First-principles data

RbKFeO3 [No. 2] was studied in r2SCAN+U, where its hole mass (along a) equals 2.6 m_e.
Within r2SCAN, LiAgIrF6 [C2/c] is found to have a hole mass (at 19° from [10−1]) of 1.5 m_e, a hole mass (at 17° from [101]) of 4.0 m_e and a hole mass (along b) of 5.0 m_e.
Rb2MnSnI6 [No. 148] was studied in r2SCAN+U+rVV10, where its hole mass (in the ab plane) equals 2.0 m_e and its hole mass (along c) equals 1.7 m_e.
Within r2SCAN+U, NaMgMoF6 [P-31c] is found to have a hole mass (in the ab plane) of 44 m_e.
CsVMo2O8 [No. 164] was studied in r2SCAN+U, where its hole mass (in the ab plane) equals 3.9 m_e.
Within r2SCAN+rVV10, Ba2SrBi2 [No. 72] is found to have a hole mass (along b) of 0.25 m_e, a hole mass (along c) of 0.36 m_e and a hole mass (along a) of 1.9 m_e.
Within r2SCAN, CaSn2O4 [No. 74] is found to have a hole mass (along b) of 0.51 m_e, a hole mass (along a) of 1.4 m_e and a hole mass (along c) of 1.4 m_e.
Within r2SCAN+rVV10, KC6HO4Cl2·2H2O [No. 14] is found to have a hole mass (along c) of 1.9 m_e, a hole mass (along b) of 20 m_e and a hole mass (normal to the bc plane) of 42 m_e.